Simulation summary

Q: What does r²SCAN-D4/SMD//B3LYP-D4 give for the aqueous cleavage of the Zr-N bond of Zr(OH)3-NHZr(OH)3 (a cluster model of the oxidised surface of a nitride of Zr) by HF (3 further explicit waters, etchant at 1 mol/L, a path on which the metal first binds the new group) (remark: this method missed its lab check; the change with temperature is unreliable; the metal has fewer neighbors than in many solids, so may react far more easily than its film; the metal may hold too few waters; ωB97M-V's barriers on metals are below measured ones; forms with a further bridge, which can be much lower, were left out)?
A: The log10 of the Eyring rate constant per bond (s⁻¹) at 80 °C and 1 M etchant is 5.4.